First-principles data

formula	space group	method	average energy of the filled Ru d states [eV]
RuB	P-6m2	DFT-r2SCAN	-3.64